First-principles data

aqueous conversion of [TaF2(OH)4]⁻ (octahedral, singlet) to [TaOF2(OH)2]⁻ (square pyramidal, singlet), atom balance closed with H2O(liq) by ωB97M-V/SMD//B3LYP-D4 with no outer waters (remark: not checked against measurements) => standard Gibbs energy difference (products − reactants) at 25 °C 8.4 kJ mol⁻¹
aqueous conversion of [Ti(C2H7O7P2)(OH)(H2O)3]²⁺ (octahedral, singlet, ligand bound by 2 phosphoryl O, protonated at alcohol O and phosphoryl O ×3) to [Ti(C2H8O7P2)(OH)2(H2O)2]²⁺ (octahedral, singlet, ligand bound by 2 phosphoryl O, protonated at alcohol O and phosphoryl O ×4), balanced by liquid water; ligand, in any protonation state: 1-hydroxyethane-1,1-diphosphonate by ωB97M-V/SMD//B3LYP-D4 with no outer waters (remark: not checked against measurements) => standard Gibbs energy difference (products − reactants) at 25 °C 9.1 kJ mol⁻¹